{"compound": "Si", "system": "Cl in an interstitial position next to a substitutional S dopant (Clᵢ–S(Si)), charge 0, spin 1/2, about Cs symmetry, nucleus: Si with 4 Si at 2.35 to 2.36 Å, 5.61 Å from the atom with the most spin, mean of 2 alike", "method": "DFT-HSE06", "Voronoi spin population of the atom [electrons]": 0.019, "s contribution to the site's PAW-sphere spin magnetisation [electrons]": 0.004, "Np↑ − Np↓ in the atom's PAW sphere [electrons]": 0.006}